Calculated properties

crystal; case; method; remark; result
a-InZnO (In:Zn = 2:1); "O atom (bonded to 2 In and 2 Zn; 2.98 Å from the defect) at interstitial H (charge -1; as a hydroxyl; nearest metals Zn at 2.4 Å, In at 2.5 Å, Zn at 2.8 Å, Zn at 2.8 Å and Zn at 2.9 Å)"; r²SCAN; "such values missed their lab check; a learned potential made the glass; it may ionize in a larger cell; metals trap two of the electrons, and in HSE06 such forms are almost never as stable as charge +1; includes a lasting rearrangement of the glass"; "electric quadrupole coupling constant C_Q of the O-17 nucleus 2.29 MHz; ηQ 0.85"
Y/Sb-substituted TiO2 with the α-PbO2 crystal structure (1 Ti-site Y and 1 Ti-site Sb per 16 f.u.); most favorable arrangement found, no external stress; HSE06 on r²SCAN+rVV10 geometries; "the same calculation in r2SCAN+rVV10 missed its lab check; the rutile cell can't hold a distortion that may lower it; these methods wrongly put other TiO2 phases below rutile; the α-PbO2-type cell's phonons weren't tested"; ΔE vs. rutile -28.8 meV per formula unit
Ni(tmeda)Cl2* + Al(C2H5)3* → Ni(tmeda)Cl* + Al(C2H5)3Cl* on the Al-terminated NiAl(100) surface; tmeda: tetramethylethylenediamine; optB88-vdW//rev-vdW-DF2; "the same calculation in rev-vdW-DF2 missed its lab check; the barrier may be far too high, as the path may not begin at the reactant's lowest pose"; energy barrier measured from the isolated adsorbed reactants 0.64 eV
zinc-blende GaAs; Ga vacancy defect neighboring Se incorporated on the As sublattice, charge 0, spin 1, about Cs symmetry, nucleus: As with 3 Ga at 2.44 to 2.47 Å, 3.63 Å from the atom with the most spin; HSE; "the ground state is unsure; the isotropic part lacks core polarization; in a test radical the isotropic part was over 25% off the all-electron value"; "⁷⁵As hyperfine principal component A1 (ordered by increasing magnitude) 209 MHz; principal HFCC A(⁷⁵As), intermediate in magnitude 211 MHz; ⁷⁵As hyperfine principal component Azz (largest in magnitude) 326 MHz"